magnesium-doped tetragonal ZrO₂ (P42/nmc), 3.12% of cation sites, with O vacancies on 1.56% (compensating) plus 1.56% (uncompensated) of O sites, zero pressure, one Zr₃₁MgO₆₂ SQS / r2SCAN+rVV10 / density ρ: 5.974 g/cc / effective phonon frequency of the polar modes: 218 1/cm
RuH₂(PF₃)₄ on Al/Ru-terminated RuAl(110) / rev-vdW-DF2 (remark: this method missed its lab check on binding energies; a pose with a barely broken bond is lower; some starts fell apart, so it may be short-lived) / free energy of adsorption with harmonic vibrational contributions at 200 °C and 10 Pa: 0.20 eV / free energy of adsorption with harmonic vibrational contributions at 300 °C and 10 Pa: 0.49 eV / free energy of adsorption with harmonic vibrational contributions at 400 °C and 10 Pa: 0.78 eV
rhombohedral FOY (R3̄m), Ag(Y) defect / DFT-HSE06 / nearest-neighbour Ag–O distance, charge state +2: 1.94 angstrom / displacement of Ag from the lattice site in charge state +2: 0.91 angstrom / nearest-neighbour Ag–O distance, charge state 0: 1.94 angstrom / displacement of Ag from the lattice site in charge state 0: 0.87 angstrom / nearest-neighbour Ag–O distance, charge state -1: 2.10 angstrom / displacement of Ag from the lattice site in charge state -1: 0.22 angstrom
a-In-Ga-O (cation ratio In:Ga = 1:2), O atom (bonded to 3 Ga; 3.13 Å from the defect) at an O vacancy (charge 0; the missing O was bonded to 2 In and 2 Ga; nearest metals In at 1.8 Å, Ga at 2.1 Å, Ga at 2.1 Å, In at 2.6 Å and Ga at 3.3 Å) / DFT-r2SCAN (remark: not checked against measurements; a learned potential made the glass; with the core hole its sign may differ) / O 1s binding energy shift in the initial-state approximation, relative to the O mean in the pristine film: 0.48 eV / initial-state ΔBE(O 1s) vs. the same atom without the defect: 0.28 eV
amorphous In-Zn oxide (In:Zn = 2:1), O atom (bonded to 3 In and 1 Zn; 3.59 Å from the defect) at an O vacancy holding two H (charge +2; as one H on metal and a hydroxyl; the missing O was bonded to 4 In; nearest metals In at 2.1 Å, In at 2.3 Å, In at 2.3 Å, In at 2.7 Å and Zn at 3.7 Å) / HSE06 on r2SCAN geometries (remark: such values missed their lab check; a learned potential made the glass) / ¹⁷O NMR quadrupolar coupling parameter C_Q: 1.11 MHz
HfSiO4 (I41/amd), N on O's site next to Y on Hf's site, in its lowest form at each charge / DFT-r2SCAN (remark: the supercell may bias an open shell's anisotropy; not checked against measurements) / lowest principal value of the force dipole tensor at defect charge q = 0 (positive when it dilates the crystal): 13.7 eV / P2 (q = 0), elastic dipole tensor eigenvalue with P1 ≤ P2 ≤ P3 (positive for expansion): 16.6 eV / highest principal component of the elastic dipole tensor, P_max (charge state 0, positive for expansion of the host): 19.5 eV
the reaction MoCp(CO)2(NO)* → MoCp(CO)(NO)* + CO* on Mo(110) precovered with 9.1 NH per nm², 1.75 nm² cell / rev-vdW-DF2 (remark: the layer has a lower arrangement that the search missed; the barrier may be too high, as the path starts above the reactants' lowest state) / length of the breaking Mo-C bond in the transition state: 2.95 angstrom / transition-state imaginary-mode wavenumber with immobile slab atoms, sign dropped: 149 1/cm / Q_ads^TS (Bader, net): -2.60 e / ZPE correction to Ea,fwd: -0.04 eV
intermediate in the aqueous oxidation of the Ge-Si bond of Ge(OH)-Si at a corner of a ten-atom cage cut from silicon and capped with H, as on a (111) face, with Si elsewhere (a cluster model of SiGe) by peracetic acid, 3 further explicit waters, etchant at 1 mol/L, multistep oxidation; at this point: with the bond whole / ωB97M-V/SMD//B3LYP-D4 / Wiberg bond index of the Ge–Si bond to the leaving group: 0.88 / IAO atomic charge at the Ge centre: 0.21 e / IAO charge on the leaving Si: 0.58 e